Calculated properties

GGA-PBEsol predicts that Mg3Al3Sb3SO2 (space group Cm, no. 8) (cell parameters taken from Cd3Al3Sb3SO2) (remark: without LO-TO splitting) has a highest zone-center phonon frequency of 634 cm-1. PET-OMAD-S+D3(BJ) (machine-learned potential) predicts that Ag2MgSnS3Se (space group Cm) (remark: without LO-TO splitting) has a highest zone-center phonon frequency of 355 cm-1. PET-MAD-S 1.6 (machine-learned potential) gives RaGa2H6 (space group R3m, no. 160) (remark: without LO-TO splitting) a highest zone-center phonon frequency of 1863 cm-1. HSE gives YSc2AlN4 (space group R-3m) (remark: without LO-TO splitting) a highest zone-center phonon frequency of 704 cm-1. r²SCAN predicts that VRu2Si (space group Fm-3m) (at 5 GPa) (remark: not the ground state; without LO-TO splitting) has a highest zone-center phonon frequency of 312 cm-1. GGA-PBEsol gives Pt3Cu2 (space group R-3m) (at 12 GPa) (remark: without LO-TO splitting) a highest zone-center phonon frequency of 275 cm-1. PET-MAD-S 1.6 (machine-learned potential) predicts that ordered ZnS0.5Te0.5 (space group P3m1, no. 156) (remark: without LO-TO splitting) has a highest zone-center phonon frequency of 326 cm-1. DFT-LDA predicts that CaAu (space group Cmcm, no. 63) (remark: without LO-TO splitting) has a highest zone-center phonon frequency of 213 cm-1. PET-OMat-S (machine-learned potential) predicts that K2NiF4-type Ca2SiO4 (-1% (100) biaxial strain) (remark: without LO-TO splitting) has a highest zone-center phonon frequency of 735 cm-1. r²SCAN predicts that PbSnSSe (space group R3m, no. 160) (+1.6% (0001) biaxial strain) (remark: without LO-TO splitting) has a highest zone-center phonon frequency of 223 cm-1. HSE gives ordered In2S0.5Se0.5 (space group C2/m, no. 12) (-1% (001) biaxial strain) (remark: without LO-TO splitting) a highest zone-center phonon frequency of 168 cm-1. r²SCAN predicts that ordered InP0.4As0.4Sb0.2 (space group Cm, no. 8) (+0.8% axial strain in the [100] direction) (remark: without LO-TO splitting) has a highest zone-center phonon frequency of 312 cm-1. r²SCAN gives AgPS (space group Pnma, no. 62) (-2.4% (001) biaxial strain) (remark: without LO-TO splitting) a highest zone-center phonon frequency of 525 cm-1. DFT-LDA predicts that AsSeCl (space group C2/m, no. 12) (under an applied pressure of 1 GPa) (remark: without LO-TO splitting) has a highest zone-center phonon frequency of 288 cm-1. GGA-PBEsol predicts that RbBe2F5 (space group C2, no. 5) (shear strain of +4.5% between the [010] and [100] directions) (remark: without LO-TO splitting) has a highest zone-center phonon frequency of 950 cm-1. DFT-LDA predicts that HgSc2Se4 (space group P-42m, no. 111) (remark: without LO-TO splitting) has a highest zone-center phonon frequency of 296 cm-1.